Calculated properties

formula; case; theory; remark; result
hydroxylated monoclinic-phase HfO2 (-111), OH site density 2.3 per nm² terminal plus 2.3 per nm² bridging; "reaction O-Hf(OMe)3* + H2O → O-Hf(OH)(OMe)2* + MeOH (co-reactant's ligand exchange; following O-H* + Hf(OMe)4 → O-Hf(OMe)3* + MeOH; the grafted Hf is bonded to two O of the surface), 1.31 nm² surface cell"; ωB97M-V//r2SCAN+rVV10; not checked against measurements; "adsorption energy before reaction (negative if bound) -1.33 eV; reaction energy (from the separated reactants to the separated products) 0.12 eV; reaction energy (from the separated reactants to the adsorbed products, before desorption) -0.57 eV; desorption energy of the gaseous product 0.68 eV"
the gas-phase reaction CH3CH2CHCH2 → CH2CHCH2 + CH3; -; ωB97M-V//PBE0-D3(BJ); -; reaction enthalpy at 298 K 314.6 kJ/mol